PBEsol+DMFT predicts that FePt2Zn intermetallic (space group P4/mmm) has a largest paramagnetic-state d-shell local moment at long times of 2.778 μB and a highest instantaneous on-site magnetic moment of the d electrons of 2.941 μB.
DFT (PBEsol) gives ScTlTe2 (space group R-3m) a maximum zone-centre vibrational frequency of the computational cell of 234.3 1/cm.
rVV10 gives B7NP6 (space group R3) (on the lattice of B7NAs6) a calculated bandgap of 1.8 eV.
SOGGA11 predicts that Na2YBiSe4 (space group P2/m) has a heat of formation of -1.2 eV atom⁻¹.
DFT (PBEsol) predicts that BaBi2O6 (barium bismuth oxide) (space group P-31m) has a CBM effective mass of 0.44 m_e.
PET-MAD-S 1.6 (machine-learned potential) predicts that MgInCu (space group P4/nmm) (remark: without LO-TO splitting) has a highest phonon wavenumber at q = 0 (without LO–TO splitting) of 253 1/cm.
evGW0@r2SCAN predicts that stannite Cu2ZnSiTe4 (space group I-42m) (at 3 GPa) has a calculated lowest direct bandgap of 1.098 eV. As measured, Cu2ZnSiTe4 (tetragonal, I-42m) at ambient pressure has a band gap of 1.47 eV.
WC gives HgRb2GeSe4 (space group I-42m) a mean atomic volume of 29 Å3/atom.
DFT-LDA predicts that Ti7Mo intermetallic (space group P4/mmm) has a mean atomic volume of 16 Å3/atom.
DFT-LDA gives CdMnS2 (cadmium manganese sulfide) (space group Pmm2) (remark: not the ground state; doubtful: it includes the strain energy of another functional's geometry) a heat of formation of -0.5 eV atom⁻¹.
HSE12s gives InSb (space group Cmcm) (+3.6% biaxial strain in the (010) plane) a density of states N(E) averaged over approximately EF ± 0.4 eV of 0.362 states/eV per atom, a total energy per atom referenced to zero strain of 15.90 meV per atom and a ⟨σ∥⟩ (tension positive) of 2.171 GPa.
PBEsol+DMFT gives NbPt3 intermetallic (space group P4/mmm) a calculated bandgap of 0.0 eV.
r2SCAN+D3(BJ) predicts that NbS2F2 (space group P-1) (at 4 GPa) (remark: without LO-TO splitting) has a highest phonon wavenumber at q = 0 (without LO–TO splitting) of 603 1/cm.
LDA+U gives Sc2ZnHfO6 (scandium zinc hafnium oxide) (space group R3) a GH of 71.24 GPa, a Hill Young's modulus EH of 190.1 GPa, a c11 of 324.1 GPa, a c12 of 175.4 GPa and a c13 of 123.8 GPa.
DFT-LDA predicts that ZrMoZn4 intermetallic (space group F-43m) (+1% biaxial strain in the (111) plane) has a density of states N(E) averaged over approximately EF ± 0.2 eV of 0.485 states/eV per atom, a total energy per atom referenced to zero strain of 2.809 meV per atom and a ⟨σ∥⟩ (tension positive) of 2.956 GPa.
SOGGA gives SrPdPt2O6 (strontium palladium platinum oxide) (space group Cmmm) a mean atomic volume of 12 Å3/atom.
GW (G0W0@HSE06) predicts that CGe2Si5 (space group I-42m) (+1.5% shear strain between [110] and [001]) has a calculated lowest direct bandgap of 0.985 eV.
HSE06 hybrid DFT gives La3Cd2 intermetallic (space group I4/mmm) a calculated bandgap of 0.0 eV.
HSE06 hybrid DFT gives SnSeTe (space group P3m1) a density of states N(E) averaged over approximately EF ± 0.2 eV of 0.462 states/eV per atom and a mean magnitude of the group velocity on the Fermi surface of 6.840 10⁵ m/s.
optB86b-vdW predicts that trilithium arsenate (space group I-42m) has a mean atomic volume of 11 Å3/atom.
r2SCAN meta-GGA gives GaAl5P5As (space group Cm) (-1% biaxial strain in the (001) plane) a mean atomic volume of 21 Å3/atom.
HSE06 hybrid DFT gives CsLiSeO4 (space group F-43m) a unit cell dimension a of 8.170 Å, a crystallographic density Dx of 3.444 g/cm³ and a ⟨dNN⟩ of 1.927 Å.
r2SCAN meta-GGA gives PbGe3 (space group R-3m) a calculated bandgap of 0.0 eV.
DFT (PBEsol) gives GaAl3Si2O10 (space group Pnn2) a mean atomic volume of 11 Å3/atom.
r2SCAN meta-GGA predicts that SnBe2GeAs4 (space group I-4) (+1% biaxial strain in the (001) plane) (remark: without LO-TO splitting) has a highest phonon wavenumber at q = 0 (without LO–TO splitting) of 530 1/cm.
EAM (force field) predicts that Pt4PdAu intermetallic (space group P2/m) has a maximum zone-centre vibrational frequency of the computational cell of 176.8 1/cm and an energy relative to the composition-weighted average of Pt2Pd and Pt2Au in their I4/mmm forms of -3.322 meV per atom.
EAM (force field) gives Ag5Al (space group P4/mmm) (+1.5% uniaxial strain along [100], other dimensions held) a lowest q = 0 optical phonon frequency ν_opt (minus sign if imaginary) of 47.72 1/cm.
PET-OMat-S (machine-learned potential) predicts that LaFeSi3 (lanthanum iron silicide) (space group I4mm) has a mean atomic volume of 17 Å3/atom.
r2SCAN meta-GGA predicts that SrCF (space group C2/m) has a unit cell dimension a of 7.197 Å, a b-axis length of 4.097 Å, a c of 7.235 Å, a crystallographic density Dx of 3.711 g/cm³, a ⟨dNN⟩ of 2.076 Å and a lattice parameter β (conventional cell) of 95.52 degrees.
DFT (PBEsol) gives BaCu2AsP (space group I4mm) a heat of formation of -0.6 eV atom⁻¹.
DFT (PBEsol) gives Na2LiAg3C6 (space group R32) (+2.25% uniaxial strain along [11-20]) a static dielectric constant of 5.
r2SCAN+D3(BJ) predicts that Ca2AsPS6 (space group R3) has a mean atomic volume of 24 Å3/atom.